Simulation summary

At the r²SCAN+rVV10 level, SnIr2ZrSb2 [P-4m2, #115] shows a cell volume per atom of 21.3 A^3/atom.
According to r²SCAN+U, MoV7Mg32O40 [P4/m, #83] has a cell volume per atom of 9.5 A^3/atom.
At the PBEsol level, the (105) surface plane of Al5Pd2 [I4/mmm, #139] shows a surface energy γ of 1.21 J/m2.
At the HSE06 level, Ca2HgSn3As2Se2 [P-3m1] shows a computed VBM–CBM gap of 0.13 eV.
At the DD-RSH-CAM level, MgAl2Si10O24 [P1] shows a computed VBM–CBM gap of 9.74 eV.
At the r²SCAN+rVV10 level, Ca4Be3SeO4F12 [P1, #1] shows a D_calc of 3.34 g/cm^3, an E_compound − E_competing phases of 18 meV atom⁻¹ and a cohesive energy per atom of 5.29 eV/atom.
At the r2SCAN level, ThY6Se8 [Fm-3m, #225] shows a formation energy from the elements of -2.03 eV/atom.
According to r²SCANh, RhAg14I3F12 [C2/m, #12] has a cell volume per atom of 16.5 A^3/atom.
At the r²SCAN+rVV10 level, Bi2CuBa7 [Cmc21, #36] shows a formation energy from the elements of -0.57 eV/atom.
According to r2SCAN, Li2ScHfN3 [P21/c] has a net spin moment of 0.00 μB/atom.
At the r2SCAN level, Ag3Sb [Pmmn, #59] shows a net spin moment of 0.00 μB/atom.
According to HSE06+D3, Pt2BP7F24 [Pm, #6] has a cell volume per atom of 16.7 A^3/atom.
At the HSE06 level, BaLa6O4(PO4)4 [P-1] shows an electronic part of the relative permittivity (ε_el) of 3.23, a lowest optical phonon frequency at Γ of 66 cm^-1 and a highest zone-centre vibrational frequency including the LO shift of 1167 cm^-1.
According to r2SCAN, a neutral Mg vacancy (Vac_Mg) in V10Mg11O21 [Cm, #8] (Mg-rich) has a formation enthalpy of 1.08 eV.
At the r2SCAN level, GaAlN2 [I-42d] shows an incompressibility of 203 GPa.
At the HSE06 level, BaAs2 [P21/c, #14] shows a computed VBM–CBM gap of 0.91 eV.